{"formula": "hexagonal YNi2Sb", "sg": "P6_3/mmc, no. 194", "xc": "DFT (r2SCAN)", "C_abs/V of a small sphere in water (400–700 nm) [μm²/μm³]": 18, "C_abs/V of a small sphere in water (700–1350 nm) [μm²/μm³]": 8.8}
{"formula": "orthorhombic MgTeO4", "sg": "Pnc2, no. 30", "xc": "DFT (r2SCAN)", "shortest Te–O bond length [Å]": 1.85, "shortest Mg–O bond length [Å]": 2.06}
{"formula": "Ba2HfTiN4", "sg": "P4mm", "xc": "DFT (r2SCAN)", "formation energy [eV per atom]": -1.54}
{"formula": "monoclinic Cm2O2(SO4)", "sg": "C2/c, no. 15", "xc": "r²SCAN shifted to the HSE06 gap", "index of refraction for 589 nm light polarized perpendicular to the bc-plane": 1.90, "c-axis refractive index at 589 nm": 1.94, "refractive index nb at 589 nm": 1.94}
{"formula": "Cr2Ti2O7", "sg": "C2/m", "xc": "r²SCAN+U", "electron effective mass me* at 2° to [101] [mₑ]": 1.3, "electron effective mass me* at 8° to [10−1] [mₑ]": 2.2, "electron effective mass along [010] [mₑ]": 7.2}
{"formula": "KAmMo2O8", "sg": "C2/c", "xc": "DFT (r2SCAN)", "cell volume per atom [Å³/atom]": 13.8}
{"formula": "monoclinic Mg2RhGeSi", "sg": "C2/m, no. 12", "xc": "DFT (r2SCAN)", "plasma frequency ωp [eV]": 3.98, "rms Fermi velocity ⟨v_F²⟩^(1/2) [×10⁵ m/s]": 6.41, "electrical resistivity times electron MFP [×10⁻¹⁶ Ω m²]": 21.1, "minimum plasma frequency [eV]": 2.85, "maximum plasma frequency [eV]": 5.36, "ρλ product along the best axis [×10⁻¹⁶ Ω m²]": 12.8}
{"formula": "orthorhombic ZrTaRh2", "sg": "Amm2, no. 38", "xc": "DFT (r2SCAN)", "average QTAIM charge of Zr [e]": 1.63, "average QTAIM charge of Ta [e]": 1.27, "average QTAIM charge of Rh [e]": -1.45}